PbHgAg2S2Te2 (Aem2) | MS0 | cell volume per atom 29 Å3/atom
Sc4AsTeSeS (Imma), Imma order with 100% unlike pairs | BEEF-vdW | formation energy from the elements -1.5 eV per atom
Bi4PbSnBe2 (I-4) | HSE06 | computed electronic band gap 0.0 eV
PdTiSi (P63mc) | r2SCAN | K_0 158 GPa
CoIr (P3m1) | LDA | orbital moment of the most magnetic element 0.093 Bohr magnetons
Cu2Ba3O5 (Immm) | HSE06 | computed electronic band gap 0.0 eV
Nb2O5 (Pmma) | PBEsol | m_e* 0.52 mₑ [measured: Nb2O5 (α): electron mass 4 m_e (oxygen-deficient, n-type, Seebeck effect)]
CH6F6N3As (R-3m), at 3 GPa | r2SCAN+rVV10 | computed direct gap E_g,dir 3.859 eV
ZnSr4 (I4/mmm), +1.2% biaxial strain in the (100) plane | LDA | density of electronic states g(E) within roughly 0.2 eV on either side of the Fermi level 0.780 states/eV per atom | strain-induced change in total energy 1.878 meV per atom | mean in-plane stress (negative in compression) 0.690 GPa
Sn5SSe3Te (I4mm), at 0.5 GPa | r2SCAN | cell length a 4.275 Å | c-axis lattice parameter 30.62 Å | volumetric mass density 5.878 g/cm3 | mean nearest-neighbor separation 2.824 Å | d_min(Sn–first shell) 2.673 Å | distance from tin to the furthest atom in its first coordination sphere 3.608 Å
Pd5Ru4 (I4/mmm) | r2SCAN | density of electronic states g(E) within roughly 0.2 eV on either side of the Fermi level 1.355 states/eV per atom | Voigt–Reuss–Hill shear modulus 106.5 GPa | VRH Young's modulus 277.5 GPa | C11 363.6 GPa | C12 141.2 GPa | C13 186.0 GPa
Hf6GeAs2 (P-62m), P-62m order with 42% unlike pairs | MVS | computed electronic band gap 0.0 eV
Sn4C2TeSe (P-6m2), at 3 GPa | PET-OMAD-S (machine-learned potential) | cell volume per atom 19 Å3/atom
C28H14O6 (P21/c), at 8 GPa | r2SCAN+D3(BJ) | distance from carbon to the furthest atom in its first coordination sphere 1.450 Å | volume change -21.30 %
ReOsO6, free-standing 2D crystal, +3.2% biaxial strain in its plane | LDA (remark: doubtful) | E_vac − E_F 6.4 eV
ScSiS3 (P-31m) | PET-OMAD-S+D3(BJ) (machine-learned potential) | Voigt–Reuss–Hill shear modulus 24.13 GPa | VRH Young's modulus 60.13 GPa | C11 123.3 GPa | C12 30.23 GPa | C13 12.35 GPa | C33 45.40 GPa
Ni2LaS4 (I41/a) | r2SCAN | volumetric mass density 4.693 g/cm3 | mean nearest-neighbor separation 2.306 Å | cell length a 6.867 Å | c-axis lattice parameter 11.54 Å | average distance from the S site to its 2 nearest neighbors 2.215 Å
CrSe (P63/mmc) | PBEsol | computed electronic band gap 0.0 eV
NiW4Ta5 (P4/mmm) | PET-OMat-S (machine-learned potential) | Voigt–Reuss–Hill shear modulus 65.32 GPa | VRH Young's modulus 178.8 GPa | C11 321.4 GPa | C12 190.1 GPa | C13 173.2 GPa | C33 323.4 GPa
Mg4Te2I3Br (Cm) | rVV10 (remark: without LO-TO splitting) | top zone-centre optical mode 278 cm^-1
Ga8P4As3Sb (P3m1) | PBEsol | cell volume per atom 22 Å3/atom
La3CuZrS7 (P63) | PBEsol | hole eff. mass (directional harmonic avg.) 1.161 mₑ
CdHg2ZnS4 (Ama2) | PBEsol | formation energy from the elements -0.4 eV per atom
Li2MgI4 (P-1) | r2SCAN | formation energy from the elements -1.4 eV per atom